First-principles data

When CH₃OH adsorbate on Ir(111) with a preadsorbed Me-amd density of 2.5 nm⁻² (1.61 nm² cell, Me-amd: N,N'-dimethylacetamidinate) is calculated with rev-vdW-DF2, the net Bader charge of the adsorbate is -0.08 e, the work function change upon adsorption, ΔΦ is 0.12 eV and the highest unscaled harmonic adsorbate frequency ω_max is 3324 cm^-1.

We ran r2SCAN+rVV10 on EtSH adsorbed on β-Si3N4(0001) with 6.0 Cl and 6.0 NH per nm² (associative (non-dissociative) adsorption at 0.67 nm⁻²) and found that its net Bader charge of the adsorbate is 0.00 e and its vacuum level shift upon adsorption is 0.08 eV.

When adsorbed Si₂Cl₆ on CoSi(100) (mixed Co/Si termination, PF₃ precoverage 3.4 nm⁻²) (supercell area of 1.17 nm²) is calculated with rev-vdW-DF2, the net Bader charge of the adsorbate is -0.60 e, the work function change upon adsorption, ΔΦ is 0.36 eV and the highest unscaled harmonic adsorbate frequency ω_max is 560 cm^-1.

When H2 adsorbed on Si-terminated PtSi(011) (axes b < a < c) precovered with 5.1 CH3 per nm² (1.58 nm² cell) is calculated with rev-vdW-DF2, the net Bader charge of the adsorbate is 0.00 e, the work function change upon adsorption, ΔΦ is -0.01 eV and the highest unscaled harmonic adsorbate frequency ω_max is 4293 cm^-1.